{"formula": "Sc2PBi", "sg": "P63/mmc", "case": "tin at the bismuth position, 1 in 8", "xc": "r2SCAN", "lattice constant a [Å]": 3.887, "c-axis lattice parameter [Å]": 13.75, "avg. dopant–NN distance (6 neighbors) [Å]": 3.013, "relative change in volume per atom [%]": -0.608}